First-principles data

When EuAl<sub>2</sub>Se<sub>2</sub>S<sub>2</sub> in Cccm, orthorhombic is calculated with r2SCAN+rVV10, the energy offset ΔE to the next same-spin valence band is 0.00 eV and the energy offset to the valence-band maximum of the other spin channel is 2.44 eV. When MgUB<sub>2</sub>O<sub>7</sub> in Pbcm, orthorhombic is calculated with r2SCAN, the m*<sub>h</sub>,b is 2.7 mₑ and the c-axis hole effective mass is 2.9 mₑ. When Bi<sub>2</sub>AlTe<sub>2</sub>BrCl<sub>4</sub> in C2/c, monoclinic is calculated with r2SCAN+rVV10, the calculated E<sub>gap</sub> is 1.22 eV. We ran r2SCAN on Ba<sub>6</sub>Ga<sub>3</sub>O in P2<sub>1</sub>, monoclinic and found that its μ<sub>0M</sub> is 0.030 T and its spin polarization P at the Fermi energy is 93 %. We ran r2SCAN+rVV10 on C<sub>30</sub>H<sub>40</sub>N<sub>2</sub>O<sub>2</sub>S<sub>4</sub> in P-1, triclinic and found that its valence-band separation E<sub>v1</sub> − E<sub>v2</sub> is 0.89 eV. We ran r2SCAN on CaCuMgF<sub>6</sub> in P-31c, trigonal and found that its minimum Mg–F interatomic distance is 1.98 Å, its minimum Cu–F interatomic distance is 2.02 Å and its minimum Ca–F interatomic distance is 2.28 Å. We ran r2SCAN+rVV10 on K<sub>3</sub>BiS<sub>3</sub> in P2<sub>1</sub>3, cubic and found that its K 3p PDOS per atom integrated over occupied states is 6.0, its occupied K 3p band center relative to the valence band maximum is -12.69 eV, its Bi 6s PDOS per atom integrated over occupied states is 1.8, its occupied Bi 6s band center relative to the valence band maximum is -9.81 eV, its Bi 6p PDOS per atom integrated over occupied states is 2.5 and its S 3p PDOS per atom integrated over occupied states is 5.0. We ran r2SCAN on RhIr2 in P4/mmm and found that its reflectivity (450 nm) is 77 %, its reflectivity (550 nm) is 77 %, its reflectivity (633 nm) is 77 % and its reflectivity (650 nm) is 77 %. When NaBa<sub>3</sub>RhO<sub>6</sub> in R-3c, rhombohedral is calculated with r2SCAN, the minimum Rh–O interatomic distance is 1.99 Å, the minimum Na–O interatomic distance is 2.41 Å and the minimum Ba–O interatomic distance is 2.71 Å. When MgNiP<sub>2</sub>O<sub>7</sub> in P2<sub>1</sub>/c, monoclinic is calculated with r2SCAN+U, the energy offset ΔE to the next same-spin valence band is 0.00 eV. We ran r2SCAN on CsK2Yb(PO4)2 in P-3m1 and found that its m<sub>e</sub>* is 27.00 mₑ. We ran r2SCAN on KTl2In3F12 in R-3m and found that its minimum In–F interatomic distance is 2.02 Å, its minimum Tl–F interatomic distance is 2.54 Å and its minimum K–F interatomic distance is 2.86 Å. When SrPdPtGe<sub>2</sub> in P4/nmm, tetragonal is calculated with r2SCAN, the magnitude of the Pd quadrupole coupling constant is 96.9 MHz and the highest pure quadrupole resonance frequency of palladium is 29.1 MHz. When Ag₂AlSbS₄ in P1 is calculated with r2SCAN, the m<sub>e</sub>* is 0.84 mₑ. When Tl<sub>3</sub>Sc<sub>3</sub>TiSe<sub>8</sub> in R-3m, rhombohedral is calculated with r2SCAN+rVV10, the V<sub>zz</sub> at the Tl nucleus is -9.69 ×10²¹ V/m², the quadrupole asymmetry parameter for thallium is 0.07, the V<sub>zz</sub> at the Sc nucleus is -0.58 ×10²¹ V/m², the quadrupole asymmetry parameter for scandium is 0.08, the magnitude of the Sc quadrupole coupling constant is 3.09 MHz and the highest pure quadrupole resonance frequency of scandium is 0.661 MHz. When Li<sub>3</sub>RhH<sub>4</sub> in Cmcm, orthorhombic is calculated with r2SCAN, the average Bader volume of Li is 3.5 Å³, the average Bader volume of Rh is 24.9 Å³ and the average Bader volume of H is 9.5 Å³. When AgBi<sub>2</sub>F<sub>8</sub> in C2/m, monoclinic is calculated with r2SCAN, the energy offset ΔE to the next same-spin valence band is 0.05 eV. We ran r2SCAN+rVV10 shifted to the HSE06 gap on C<sub>38</sub>H<sub>30</sub>N<sub>2</sub>O<sub>2</sub> in P-1, triclinic and found that its refractive index in the long-wavelength limit is 1.85, its ε<sub>inf</sub> is 3.43, its real part of the complex refractive index at 589 nm is 1.95, its long-wavelength birefringence is 0.253, its birefringence value (Δn) at λ = 589 nm is 0.386 and its Abbe no. is 8.3. We ran r2SCAN shifted to the HSE06 gap on strontium monofluorophosphate in P2<sub>1</sub>/c, monoclinic and found that its photon energy hν at the 1 per micron onset of direct absorption is 8.30 eV, its calculated offset of the absorption onset above the band gap is 0.86 eV, its photon energy hν at the 10 per micron onset of direct absorption is 9.27 eV, its α<sub>dir</sub>(589 nm) is 0.00 per μm and its limiting efficiency of a 0.5-micrometre-thick solar cell based on the direct absorption spectrum is 0.0 %. We ran r2SCAN on Sr2NiAl4Ge2 in I4/mmm and found that its free-carrier plasma frequency is 1.75 eV, its Fermi velocity v<sub>F</sub> (rms) is 3.66 ×10⁵ m/s, its resistivity–mean free path product (ρλ) is 66.7 ×10⁻¹⁶ Ω m², its smallest intraband plasma frequency is 1.04 eV, its ω<sub>p</sub>,max is 2.02 eV and its ρ × λ (best axis) is 52.7 ×10⁻¹⁶ Ω m². When Ba<sub>2</sub>Sr<sub>2</sub>Sb<sub>3</sub> in C2/m, monoclinic is calculated with r2SCAN+rVV10 shifted to the HSE06 gap, the calculated offset of the absorption onset above the band gap is 0.14 eV, the photon energy hν at the 10 per micron onset of direct absorption is 1.83 eV, the α<sub>dir</sub>(589 nm) is 17 per μm and the limiting efficiency of a 0.5-micrometre-thick solar cell based on the direct absorption spectrum is 27.9 %. When YRuSi in Pnma is calculated with r2SCAN, the minimum Ru–Si interatomic distance is 2.44 Å and the minimum Y–Ru interatomic distance is 2.93 Å. When Ba8IrF2 in C2/m is calculated with r2SCAN+rVV10, the elastic constant C<sub>46</sub> is -0.6 GPa. When HgRuCl<sub>6</sub> in C2/m, monoclinic is calculated with HSE06, the calculated minimum direct band gap is 2.15 eV. We ran r2SCAN on ordered Hf<sub>0.5</sub>Ti<sub>0.5</sub>Ga in P4/mmm, tetragonal and found that its minimum Hf–Ga interatomic distance is 2.87 Å and its minimum Ti–Ga interatomic distance is 2.87 Å. When GdAsTe in Pnma, orthorhombic is calculated with r2SCAN+rVV10, the occupied As 4p band center relative to the valence band maximum is -3.00 eV, the Te 5s PDOS per atom integrated over occupied states is 1.7, the occupied Te 5s band center relative to the valence band maximum is -11.16 eV, the Te 5p PDOS per atom integrated over occupied states is 4.4 and the occupied Te 5p band center relative to the valence band maximum is -2.69 eV. When Ti<sub>3</sub>IrN in Imma, orthorhombic is calculated with r2SCAN, the orbital-resolved DOS at E<sub>F</sub> for Ti 3d (eV⁻¹ per Ti atom) is 0.45, the orbital-resolved DOS at E<sub>F</sub> for Ir 5d (eV⁻¹ per Ir atom) is 0.16 and the orbital-resolved DOS at E<sub>F</sub> for N 2p (eV⁻¹ per N atom) is 0.029. We ran r2SCAN on Hf<sub>3</sub>Cu<sub>2</sub>Ge<sub>3</sub> in Cmcm, orthorhombic and found that its Re ε<sub>r</sub> at 633 nm wavelength is 4.5 and its optical dielectric constant (imaginary part, 633 nm) is 20. We ran r2SCAN shifted to the HSE06 gap on LiHg<sub>2</sub>AlS<sub>4</sub> in I-4, tetragonal and found that its calculated offset of the absorption onset above the band gap is 0.04 eV, its photon energy hν at the 10 per micron onset of direct absorption is 3.41 eV, its α<sub>dir</sub>(589 nm) is 0.00 per μm and its limiting efficiency of a 0.5-micrometre-thick solar cell based on the direct absorption spectrum is 12.2 %. We ran HSE06 on KDyMgBr₆ in P3̄1c (remark: 4f levels left out) and found that its calculated minimum direct band gap is 5.61 eV. We ran r2SCAN on Y<sub>3</sub>RhIr<sub>2</sub>Al<sub>2</sub>Sn in Amm2, orthorhombic and found that its cell volume per atom is 19.7 Å^3/atom. When BaY<sub>2</sub>Ni<sub>4</sub>Ga<sub>2</sub> in C2/m, monoclinic is calculated with r2SCAN, the free-carrier plasma frequency is 2.97 eV, the Fermi velocity v<sub>F</sub> (rms) is 2.96 ×10⁵ m/s, the resistivity–mean free path product (ρλ) is 19.6 ×10⁻¹⁶ Ω m², the smallest intraband plasma frequency is 2.17 eV, the ω<sub>p</sub>,max is 3.96 eV and the ρ × λ (best axis) is 12.3 ×10⁻¹⁶ Ω m².